[DD-PBE0] interstitial O in amorphous In-Zn-O with an In/Zn atomic ratio of 1/2, at a site where it rests at charge 0 as a peroxide ion, with O bonded to Zn at 1.97 Å, Zn at 2.08 Å, and O bonded to In at 2.13 Å, In at 2.23 Å, Zn at 2.42 Å (remark: a learned potential made the glass; not checked against measurements, and a related check on crystals missed; a single hole may be bound too weakly; one site in one model; includes a lasting rearrangement of the glass): effective correlation energy U = -0.73 eV
[HISS] missing As atom near the interface of an Al₂O₃ film on In₀.₅Ga₀.₅As(110), 9.1 Å into the In₀.₅Ga₀.₅As from interface 2, the lower (110) face of In₀.₅Ga₀.₅As against Al₂O₃, site bonded to 2 Ga + 2 In (remark: one site in one model; the same calculation in HSE06 missed its lab check): effective correlation energy U (charge +2) = -0.58 eV, effective correlation energy U (charge +1) = 1.39 eV, effective correlation energy U (charge 0) = -0.09 eV, effective correlation energy U (charge -1) = 0.42 eV
[hybrid DFT (HSE06)] interstitial O near the interface of amorphous SiO2 on amorphous InGaZnO4, 5.7 Å into the amorphous InGaZnO4 from interface 1, bonded to 1 In + 1 O + 1 Zn at charge +2, bonded to 2 Ga + 1 In + 1 Zn at charge -2 (remark: one site in one model; the defect moves or rebonds away from this site; not converged with the cell's size; an unsure charge correction; its depth differs with its charge; this method missed its lab check): effective correlation energy U (charge +1) = -0.41 eV
[hybrid DFT (HSE06)] interstitial hydrogen near the Si(001)/SiO₂ interface (model 2), 1.4 Å on the Si side of interface 1, coordinated by 2 Si at charge +1 and by 1 Si at charge -1 (remark: one site in one model; includes a wider rearrangement of the stack; this method missed its lab check): effective correlation energy U (charge 0) = 0.35 eV
[hybrid DFT (HSE06)] Ga vacancy (V_Ga) near the heterojunction of pseudomorphic Al₀.₂₅Ga₀.₇₅N with GaN(0001), d = 1.6 Å from interface 2 into GaN, (000-1) N-face of GaN abutting Al₀.₂₅Ga₀.₇₅N, NN: 4 N (remark: one site in one model; a broken-symmetry spin state; this method missed its lab check): effective correlation energy U (charge 0) = 0.62 eV
[HISS] O interstitial defect in the vicinity of the monoclinic HfO₂(001)/a-SiO₂ interface, 5.1 Å into the monoclinic HfO2 from interface 2, bonded to 3 Hf + 1 O at charge +2, bonded to 3 Hf at charge -2 (remark: one site in one model; the defect moves or rebonds away from this site; the same calculation in HSE06 missed its lab check): effective correlation energy U (charge 0) = 1.57 eV, effective correlation energy U (charge -1) = -0.67 eV
[DFT (r2SCAN)] near-interfacial O_i defect in an a-HfO₂/a-In₂O₃ stack, 2.9 Å inward from interface 2 in amorphous In₂O₃, bonded to 1 Hf + 2 In at q = +1 and to 4 In at q = -2 (remark: one site in one model; the defect moves or rebonds away from this site; a charge may be bound only by the small cell; the same calculation in HSE06 missed its lab check): effective correlation energy U (charge +1) = -0.13 eV
[hybrid DFT (HSE06)] near-interfacial O_i defect in an a-Al₂O₃/a-In₃GaZn₂O₈ stack, site 3.4 Å deep on the a-In₃GaZn₂O₈ side of interface 2, coordination 1 In + 1 O + 1 Zn for q = 0, 1 In + 2 Zn for q = -2 (remark: one site in one model; the defect moves or rebonds away from this site; not converged with the cell's size; its depth differs with its charge; this method missed its lab check): effective correlation energy U (charge -1) = -1.21 eV